First-principles data

non-crystalline Ga-Zn oxide of metal composition Ga:Zn = 1:5, Zn atom (bonded to 4 O; 2.45 Å from the defect) at interstitial H (charge -1; as a hydroxyl; nearest metals Zn at 2.3 Å, Zn at 2.3 Å, Zn at 2.4 Å, Zn at 2.4 Å and Zn at 2.5 Å)
functional: r²SCAN
remark: not checked against measurements; a learned potential made the glass; it may ionize in a larger cell; metals trap two of the electrons, and in HSE06 such forms are almost never as stable as charge +1; includes a lasting rearrangement of the glass; without the cell's charged background, about 0.2 eV higher per unit of positive charge; with the core hole its sign may differ
initial-state Zn 1s binding-energy shift (relative to its element's mean in the defect-free film): 0.05 eV
initial-state Zn 1s binding-energy shift (relative to the same atom without the defect): 0.14 eV

amorphous In-Ga-Zn-O (In:Ga:Zn = 1:2:1), Zn atom (bonded to 4 O; 3.94 Å from the defect) at an O vacancy (charge +2; the missing O was bonded to 1 In, 1 Ga and 1 Zn; nearest metals Ga at 1.9 Å, Zn at 2.1 Å, In at 3.0 Å, In at 3.1 Å and In at 3.4 Å)
functional: r²SCAN
remark: not checked against measurements; a learned potential made the glass; the structure isn't a minimum in HSE06; includes a lasting rearrangement of the glass; without the cell's charged background, about 0.2 eV higher per unit of positive charge; with the core hole its sign may differ
initial-state Zn 1s binding-energy shift (relative to its element's mean in the defect-free film): 0.30 eV
initial-state Zn 1s binding-energy shift (relative to the same atom without the defect): -0.03 eV

non-crystalline In-Zn oxide of metal composition In:Zn = 1:2, Zn atom (bonded to 3 O; to 4 O without the defect; 1.75 Å from the defect) at an O vacancy holding one H (charge -1; as H on metal; the missing O was bonded to 4 Zn; nearest metals Zn at 1.7 Å, Zn at 1.7 Å, Zn at 1.9 Å, Zn at 2.3 Å and Zn at 3.2 Å)
functional: r²SCAN
remark: not checked against measurements; a learned potential made the glass; it may ionize in a larger cell; metals trap two of the electrons, and in HSE06 such forms are almost never as stable as charge +1; without the cell's charged background, about 0.2 eV higher per unit of positive charge; with the core hole its sign may differ
initial-state Zn 1s binding-energy shift (relative to its element's mean in the defect-free film): 0.22 eV
initial-state Zn 1s binding-energy shift (relative to the same atom without the defect): 0.66 eV

non-crystalline Ga-Zn oxide of metal composition Ga:Zn = 1:1, Zn atom (bonded to 3 O and 1 H; to 4 O without the defect; 1.69 Å from the defect) at interstitial H (charge -1; as H on metal; nearest metals Zn at 1.6 Å, Zn at 1.7 Å, Ga at 3.2 Å, Ga at 3.2 Å and Ga at 3.5 Å)
functional: r²SCAN
remark: not checked against measurements; a learned potential made the glass; usually not the lowest form at this charge; includes a lasting rearrangement of the glass; without the cell's charged background, about 0.2 eV higher per unit of positive charge; with the core hole its sign may differ
initial-state Zn 1s binding-energy shift (relative to its element's mean in the defect-free film): 0.05 eV
initial-state Zn 1s binding-energy shift (relative to the same atom without the defect): 0.15 eV

non-crystalline InGaZnO4, Zn atom (bonded to 3 O; to 4 O without the defect; 1.70 Å from the defect) at an O vacancy with one H 3.5 Å away (charge -1; as H on metal; the missing O was bonded to 3 In and 1 Zn; the metals nearest to the vacant site are Zn at 1.5 Å, Zn at 1.7 Å, Zn at 1.8 Å, Zn at 2.4 Å and Zn at 3.2 Å)
functional: r²SCAN
remark: not checked against measurements; a learned potential made the glass; metals trap two of the electrons, and in HSE06 such forms are almost never as stable as charge +1; includes a lasting rearrangement of the glass; without the cell's charged background, about 0.2 eV higher per unit of positive charge; with the core hole its sign may differ
initial-state Zn 1s binding-energy shift (relative to its element's mean in the defect-free film): 0.63 eV
initial-state Zn 1s binding-energy shift (relative to the same atom without the defect): 0.70 eV

non-crystalline In-Zn oxide of metal composition In:Zn = 2:1, Zn atom (neighbours O at 1.93, 1.94 and 2.06 Å; H at 1.74 Å; nearest metal Zn at 2.85 Å; 1.74 Å from the defect) at interstitial H (charge -1; as H on metal; nearest metals Zn at 1.7 Å, In at 1.9 Å, Zn at 2.8 Å, Zn at 3.0 Å and Zn at 3.4 Å)
functional: r²SCAN
remark: not checked against measurements; a learned potential made the glass; usually not the lowest form at this charge; includes a lasting rearrangement of the glass; without the cell's charged background, about 0.2 eV higher per unit of positive charge; with the core hole its sign may differ
initial-state Zn 1s binding-energy shift (relative to its element's mean in the defect-free film): 0.73 eV
initial-state Zn 1s binding-energy shift (relative to the same atom without the defect): 0.48 eV